zinc-blende Si0.5Ge0.5, C–vacancy complex (C_Si–V_Si), an ordered alloy, charge +1, spin 1/2, about Cs symmetry, nucleus: Ge with 1 C at 2.07 Å and 2 Si at 2.47 Å, with the most spin | r²SCAN on HSE06 geometries (remark: sensitive to the k-mesh; the isotropic part lacks core polarization) | ⁷³Ge Fermi contact hyperfine interaction: -135 MHz | ⁷³Ge anisotropic hf coupling A_aniso (A∥ = A_iso + 2A_aniso): -17.9 MHz
rutile germania (P42/mnm), O vacancy (V_O), charge +1, spin 1/2, about C2v symmetry, nucleus: Ge with 6 O at 1.87 to 1.91 Å, 3.42 Å from the atom with the most spin, mean of 4 alike | PBEsol on HSE06 geometries (remark: this charge is never the stable one; the isotropic part lacks core polarization) | ⁷³Ge Fermi contact hyperfine interaction: -14.8 MHz | ⁷³Ge anisotropic hf coupling A_aniso (A∥ = A_iso + 2A_aniso): -0.25 MHz
Ge (germanium), monovacancy (V_Ge), at the measured lattice, charge -1, spin 1/2, about Cs symmetry, nucleus: Ge with 4 Ge at 2.45 to 2.49 Å, 2.49 Å from the atom with the most spin | DD-PBE0 on HSE06 geometries (remark: probably depends on the cell's size; sensitive to the k-mesh; the isotropic part lacks core polarization) | ⁷³Ge Fermi contact hyperfine interaction: -6.61 MHz | ⁷³Ge anisotropic hf coupling A_aniso (A∥ = A_iso + 2A_aniso): -0.99 MHz